When Ga₄TeSe₂S (Cm) is calculated with rVV10, the electron band mass is 0.11 m_0.
When Sb3Al3P2As4 (Cm) is calculated with PBEsol (remark: doubtful: the gap is so narrow that the bands may be inverted), the electron band mass is 0.20 m_0.